Simulation summary

PBEsol ΔSCF on r²SCAN+rVV10 geometries predicts that a Mo atom (in Cl4HMo; bonded to H and 4 Cl) of reacted MoOCl4 (split into Cl4Mo (on H) and O (on Si)) on H-covered Si(100)-p(2×1) with all dimers doubly occupied (one H per dimer Si) (surface coverage 0.85 nm⁻²) (remark: not checked against measurements; other products may be lower; less sure, as electrons probably drifted into a level that the hole pulls down; about the mean of a spin-split line; less sure for a transition metal in a compound) has a core-level Mo 3d5/2 binding-energy shift (relative to Mo bonded to O and 4 Cl in gaseous MoOCl4) of -4.62 eV.
RPBE ΔSCF on r²SCAN+rVV10 geometries predicts that a Mo atom (in F5Mo; bonded to 5 F, and to Pt of the surface) of the adsorbed product of the step MoF6 → MoF5* + F* on bare Pt(111) (coverage 0.94 per nm²) (remark: not checked against measurements; the program warned about the relaxation's electronic state; the product may have lower forms; less sure for a transition metal in a compound) has a core-level Mo 3d5/2 binding-energy shift (relative to Mo bonded to 6 F in gaseous MoF6, after adding the adsorbate-free surface's work function) of -6.37 eV.